Calculated properties

amorphous In-Ga-Zn oxide (In:Ga:Zn = 3:1:2), In atom (bonded to 5 O; to 6 O without the defect; 2.31 Å from the defect) at an O vacancy holding one H (charge +1; as H on metal; the missing O was bonded to 3 In and 1 Ga; nearest metals In at 2.0 Å, In at 2.2 Å, In at 2.3 Å, Ga at 2.8 Å and Zn at 3.2 Å)
functional: r2SCAN
remark: such values missed their lab check, which had only other elements; a learned potential made the glass
indium-115 quadrupolar coupling C_Q: -155 MHz
asymmetry parameter of the nuclear quadrupole interaction: 0.61

low-density a-InGaZnO$_{4}$ model with ρ = 4.75 g·cm⁻³, In atom (bonded to 3 O and 1 H; to 4 O without the defect; 1.77 Å from the defect) at an O vacancy holding one H (charge +1; as H on metal; the missing O was bonded to 1 In, 1 Ga and 1 Zn; nearest metals In at 2.0 Å, Zn at 2.0 Å, Ga at 3.4 Å, In at 3.6 Å and Zn at 4.1 Å)
functional: LAK on r2SCAN geometries
remark: such values missed their lab check, which had only other elements; a learned potential made the glass
indium-115 quadrupolar coupling C_Q: 364 MHz

In$_{2}$O$_{3}$ in the amorphous phase, In atom (bonded to 6 O at 2.11 to 2.33 Å), quenched, defect-free, sample ID 2
functional: LAK on r2SCAN geometries
remark: such values missed their lab check, which had only other elements; a learned potential made the glass
indium-115 quadrupolar coupling C_Q: -154 MHz

amorphous phase of In-Ga-Zn-O with 3:2:1 cation stoichiometry, In atom (bonded to 5 O; 3.53 Å from the defect) at an O vacancy (charge +2; the missing O was bonded to 2 In, 1 Ga and 1 Zn; nearest metals Zn at 2.5 Å, In at 2.8 Å, Ga at 2.8 Å, In at 3.3 Å and In at 3.5 Å)
functional: LAK on r2SCAN geometries
remark: such values missed their lab check, which had only other elements; a learned potential made the glass; includes a lasting rearrangement of the glass; the sign means little, as η is near 1
indium-115 quadrupolar coupling C_Q: 159 MHz